Simulation summary

compound  symmetry  system  functional  remark  result
AgCu7O4  R-3m  neutral Cu vacancy (site 2 of 3), 24-atom cell  r²SCAN  -  average outward relaxation of the first-neighbor shell around the defect 0.144 angstrom; displacement d_max of the most displaced host atom 0.144 angstrom
In2GaP3 (010) surface  Imm2  film 18.2 angstroms in thickness  rSCAN  -  ionization potential 5.3 eV
BN (110) surface  F-43m  film 15.3 angstroms in thickness  LDA  -  surface formation energy 3.5 J m⁻²
CdInAlO4  R3m  Pb at the Al position, 1-in-4 replacement  vdW-DF2  doubtful: it includes the strain energy of another functional's geometry  ΔE_sub 6.2 eV
Cu4OS  P-43m  -  r2SCAN+D4  -  mean atomic volume 16 Å³ per atom
L12 Fe3Ni  -  -  PBE  -  formation energy per atom 0.0 eV/atom
HfO2  -  (101) film, about 9 Å thick, with Se for the outermost O  PW91  -  electron affinity (EA) 4.5 eV
D019 Ti3Ga  P63/mmc  In substituting for Ga, 1 in 6  PBEsol  -  ΔE_sub 0.9 eV
TaMoS4  P-6m2  neutral Mo-site vacancy, 24-atom simulation cell  optB86b-vdW  doubtful  density of states within about 0.4 eV of the Fermi energy 0.685 states/eV per atom
GeSSe  P2/m  sheet, 5 layers  PBE+D3(BJ)  doubtful: the cell may not be fully relaxed  energy of cleavage 0.4 J m⁻²
LiSrTiH6  F-43m  neutral Sr-site vacancy, 36-atom simulation cell  PBEsol  -  average outward relaxation of the first-neighbor shell around the defect 0.289 angstrom; displacement d_max of the most displaced host atom 0.530 angstrom
BAs  -  (110) film, about 14 Å thick, with Sb for the outermost As  PBE  -  density of states within about 0.2 eV of the Fermi energy 0.053 states/eV per atom